Simulation summary

[optPBE-vdW] Cd2 Hg1 Mg2 Se1 Te4 in Cm: CBM effective mass = 0.09 m_e
[DFT-PBEsol] Zr2Pt2GePb in R3m: CBM effective mass = 0.91 m_e
[DFT (LDA)] Br1 Cs1 F2 in Pnnm (remark: doubtful): CBM effective mass = 2.15 m_e
[DFT (LDA)] MgGeO3 in C2/m: CBM effective mass = 0.34 m_e
[r2SCAN+D3(BJ)-ATM] Ge1 Mg2 O4 in P3̄m1: CBM effective mass = 0.40 m_e
[optB88-vdW] Cs1 Li1 Te1 in P4/nmm (remark: doubtful): CBM effective mass = 0.72 m_e
[DFT-r2SCAN] Cs2SrMgI2Br4 in I4/mmm: CBM effective mass = 0.31 m_e
[DFT (LDA)] Au1 S2 Sb1 in Pnma (remark: doubtful): CBM effective mass = 0.39 m_e
[DFT-r2SCAN] Ca1 O6 Pb1 W1 in P312: CBM effective mass = 0.53 m_e
[HLE16] Cs1 K1 Na4 Rb2 Te4 in I4mm: CBM effective mass = 0.34 m_e
[DFT-r2SCAN] Ag1 Na1 S1 in Cmme: CBM effective mass = 0.44 m_e
[MGGAC] CdZn3S2Se2 in Pm: CBM effective mass = 0.19 m_e
[PBEsol+D3(BJ)] ordered GaP₀.₂As₀.₈ in I4̄m2: CBM effective mass = 0.05 m_e
[DFT-r2SCAN] ZnHgIn2F10 in P-1: CBM effective mass = 0.48 m_e
[DFT-r2SCAN] H2 S1 Sr2 in I4/mmm: CBM effective mass = 0.50 m_e
[DFT-r2SCAN] Mg2 O6 Sr1 W1 in C2/m: CBM effective mass = 1.04 m_e
[SCAN] In5AlP3As3 in P3m1: CBM effective mass = 0.05 m_e
[DFT-r2SCAN] ordered AlAs₀.₅Sb₀.₅ in I4̄2d (remark: doubtful): CBM effective mass = 0.33 m_e
[DFT-r2SCAN] La1 S3 Se2 Te1 Tl3 Y2 in Cm (remark: doubtful): CBM effective mass = 1.78 m_e
[r2SCAN+rVV10] Mg3GeTe4 in I-42m: CBM effective mass = 0.48 m_e
[DFT-PBEsol] Cd2 Mg2 S1 Se3 in Imm2 (remark: doubtful: the gap is so narrow that the bands may be inverted): CBM effective mass = 0.27 m_e
[DFT (LDA)] CsRbLi2HfSe4 in P2: CBM effective mass = 0.60 m_e
[rev-vdW-DF2] Hf2 S3 Se5 Sn2 in Cm (remark: doubtful): CBM effective mass = 0.45 m_e
[mBJ] Al1 Ga1 N1 Sb1 in Cc: CBM effective mass = 0.13 m_e